{"compound": "V_O–F complex near the Si(001)/Al2O3 interface", "system": "0.2 Å into the amorphous Al2O3 from interface 1, the upper (001) face of Si against Al2O3", "method": "hybrid DFT (HSE06)", "remark": "one site in one model", "net spin moment (charge state 0) [μB]": 1, "length of the F atom's shortest bond, to Si (charge state 0) [Å]": 1.737, "intrinsic atomic orbital (IAO) charge of the F atom (charge state 0) [e]": -0.48, "largest Hirshfeld spin of one atom, on Si (charge state 0) [μB]": 0.47}
{"compound": "vacant N site near the interface of Si3N4 on both polar faces of Al0.25Ga0.75N", "system": "1.2 Å into the amorphous Si3N4 from interface 1, the metal face, (0001), of Al0.25Ga0.75N against Si3N4, at a site bonded to 1 Ga + 2 Si", "method": "hybrid DFT (HSE06)", "remark": "one site in one model", "net spin moment (charge state +3) [μB]": 0.00, "shortest distance across the vacancy, Si-Ga (charge state +3) [Å]": 3.68}
{"compound": "an N vacancy with added H near the interface of pseudomorphic Al0.25Ga0.75N on GaN(0001)", "system": "1.6 Å into the GaN from interface 1, the Ga face, (0001), of GaN against Al0.25Ga0.75N", "method": "hybrid DFT (HSE06)", "remark": "one site in one model", "net spin moment (charge state 0) [μB]": 0.00, "length of the H atom's shortest bond, to Ga (charge state 0) [Å]": 1.673, "intrinsic atomic orbital (IAO) charge of the H atom (charge state 0) [e]": -0.18}
{"compound": "one He atom on free-standing monolayer 1H-MoS2 with one Mo vacancy", "system": "in its well within the opening", "method": "r²SCAN+rVV10", "net spin moment [μB]": 0.00}
{"compound": "an O vacancy near the interface of Al2O3 on GaN(0001)", "system": "0.8 Å into the amorphous Al2O3 from interface 1, the Ga face, (0001), of GaN against Al2O3, at a site bonded to 2 Al + 1 Ga", "method": "hybrid DFT (HSE06)", "remark": "one site in one model", "net spin moment (charge state 0) [μB]": 0.00, "shortest distance across the vacancy, Al-Ga (charge state 0) [Å]": 2.69}
{"compound": "O_i near the a-HfO2/a-SiO2 interface", "system": "1.8 Å into the amorphous HfO2 from interface 2, bonded to 4 Hf at charge +2, bonded to 2 Hf + 1 Si at charge -2", "method": "hybrid DFT (HSE06)", "remark": "one site in one model; the defect moves or rebonds away from this site; its depth differs with its charge", "net spin moment (charge state -2) [μB]": 0.00, "length of the O atom's shortest bond, to Si (charge state -2) [Å]": 1.617, "intrinsic atomic orbital (IAO) charge of the O atom (charge state -2) [e]": -0.88}
{"compound": "O vacancy near the SiO2/4H-SiC(11-20) interface", "system": "z = 2.0 Å into a-SiO2 (z = 0 at interface 1), bonding neighbors: 2 Si", "method": "hybrid DFT (HSE06)", "remark": "one site in one model", "net spin moment (charge state 0) [μB]": 0.00, "shortest distance across the vacancy, Si-Si (charge state 0) [Å]": 2.33}
{"compound": "one F atom on free-standing monolayer h-BN with a four-atom hole (one N and its three neighbours) whose 6 rim atoms are replaced by O", "system": "at the landing position", "method": "HSE06-D3(BJ) on r²SCAN+rVV10 geometries", "net spin moment [μB]": 1, "computed gap between the filled and empty levels at Γ (in a periodic sheet of 68 atoms) [eV]": 1.02}